{"compound": "h-boron nitride", "system": "B-site Al adjacent to a B-on-N antisite defect, at the measured lattice, charge -2", "method": "r2SCAN meta-GGA", "remark": "such values missed their lab check", "initial-state N 1s binding-energy shift from the perfect crystal (mean over 2 atoms 2.4 Å from the defect's centre) [eV]": -2.69, "initial-state N 1s binding-energy shift from the perfect crystal (mean over 2 atoms 2.6 Å from the defect's centre) [eV]": -1.86, "initial-state N 1s binding-energy shift from the perfect crystal (one atom 2.8 Å from the defect's centre) [eV]": -1.56, "initial-state N 1s binding-energy shift from the perfect crystal (mean over 2 atoms 3.0 Å from the defect's centre) [eV]": -2.03, "initial-state N 1s binding-energy shift from the perfect crystal (mean over 2 atoms 3.2 Å from the defect's centre) [eV]": -2.34}
{"compound": "amorphous HfO2 with 6.7 F per nm²", "system": "C atom (bonded to 3 H and In; C-In 2.14 Å) of intact adsorbed InMe3, coverage 0.84 per nm²", "method": "r2SCAN ΔSCF on r2SCAN+rVV10 geometries", "remark": "not checked against measurements; one small patch, and a learned potential made the glass; the surface is metastable, as it has a lower form", "core-level C 1s binding-energy shift (relative to C bonded to 3 H and In in gaseous InMe3) [eV]": -0.48, "initial-state part of the C 1s shift (relative to C bonded to 3 H and In in gaseous InMe3) [eV]": 0.59, "final-state (screening) part of the C 1s shift (relative to C bonded to 3 H and In in gaseous InMe3) [eV]": -1.07}
{"compound": "reaction Mo(C6H6)(CO)3* → Mo(cyclo[CCHCHCHCHCH])(CO)3* + H* on Mo(110) precovered with 11.4 O per nm²", "system": "1.75 nm² cell", "method": "harmonic transition-state theory on RPBE//rev-vdW-DF2", "remark": "the layer has a lower arrangement that the search missed; the layer rearranges into a higher form than its reference, and a lower one may exist; any barrier to entering the layer is left out", "log10 of the reaction probability per collision from the gas (300 °C, if the layer doesn't block it)": -34.5}
{"compound": "the third intermediate in the aqueous cleavage of the Si-N bond of SiF2-NH in the ring SiF2NH(SiH2NH)3 (a cluster model of silicon nitride) by water (helped by H3PO4)", "system": "3 further explicit waters, etchant at 1 mol/L, associative path; at this point: adduct", "method": "B3LYP-D4/C-PCM", "Si-N distance (bond to the leaving group) [Å]": 1.960}
{"compound": "interstitial-type H defect near the interface of an orthorhombic HfO2(100) layer on non-crystalline Al2O3", "system": "3.5 Å into the amorphous Al2O3 from interface 1, bonded to 1 O at charge +1, bonded to 2 Al at charge -1", "method": "HISS", "remark": "one site in one model; a metastable level in HSE06; the same calculation in HSE06 missed its lab check", "transition level above valence band of orthorhombic HfO2 (0/-1) [eV]": 3.08}
{"compound": "bare bixbyite In2O3(111)", "system": "Cl atom (bonded to Hf, and to In of the surface) of intact adsorbed HfCl4, coverage 0.56 per nm²", "method": "PBEsol ΔSCF on r2SCAN+rVV10 geometries", "remark": "its lab check passed, but had no case like this; partly dissociated, with a bond stretched by over 18%; at best metastable, as a reacted form is lower", "core-level Cl 2p3/2 binding energy (from the vacuum level of the adsorbate-free surface, calibrated to one measured line) [eV]": 203.72}
{"compound": "interstitial B near the interface of HfO2/SiO2 on Si(001) (model 2)", "system": "0.0 Å into the amorphous SiO2 from interface 3, the second interface of SiO2 with HfO2, bonded to 2 O at charge +3, bonded to 2 Hf + 1 O at charge -1", "method": "HSE06 hybrid DFT", "remark": "one site in one model; this method missed its lab check", "isotropic B-11 hyperfine coupling of the atom with the most spin (charge state 0) [MHz]": 23.5}
{"compound": "a-InGaO (In:Ga = 1:2)", "system": "O atom (neighbours Ga at 1.79 Å (which has 4 O), In at 2.02 Å (5 O), In at 2.12 Å (6 O)), defect-free, quenched sample 3, 1 eV broadening, energy scale calibrated to ZnO's measured peak", "method": "r2SCAN with a full core hole", "remark": "such values missed their lab check; a learned potential made the glass", "onset of the O K-edge absorption (where the cross-section reaches 0.25 Mb) [eV]": 532.22, "centroid of the O K-edge absorption (over 528 to 548 eV) [eV]": 538.71, "peak energy of the O K-edge absorption (1st of 3 peaks) [eV]": 534.1, "peak energy of the O K-edge absorption (2nd of 3 peaks) [eV]": 536.1, "peak energy of the O K-edge absorption (3rd of 3 peaks) [eV]": 539.4}
{"compound": "the reaction HfCp2Cl2* → Hf(cyclo[CCHCHCHCH])CpCl2* + H* on Si-terminated HfSi(210) (axes b < c < a)", "method": "RPBE//rev-vdW-DF2", "remark": "this method puts whole depositions too far uphill; an adsorbate's ring lies on the surface, and has nearly left its metal", "reaction energy (each species adsorbed separately) [eV]": 0.36}
{"compound": "indium(III) phosphide", "system": "P-site N adjacent to P-site S, charge +1, atom: S with 4 In at 2.64 to 2.70 Å, part of the defect", "method": "r2SCAN meta-GGA", "Bader charge of S (ground state) [e]": -0.89}
{"compound": "short-circuited Mo(110)/Hf0.5Zr0.5O2(001)/Mo(110) capacitor with a polar Pca2_1 film", "system": "8 cation planes thick, ordered alloy, bcc Mo strained to fit the film, abrupt single-domain model, polarization counted from cubic fluorite, with Zr in place of all the outermost cations at its top interface, at the bottom electrode", "method": "r2SCAN+rVV10", "remark": "this method missed its lab check; includes any change in the interface's bonding", "change in the electron barrier on polarization switching (pointing away from the electrode minus toward it) [eV]": 0.17, "effective screening length [Å]": 0.013}
{"compound": "AlCTi2", "space_group": "P63/mmc", "system": "Ti-site Fe", "method": "RPBE on r2SCAN geometries", "magnetic moment of Fe [μB]": 1.76}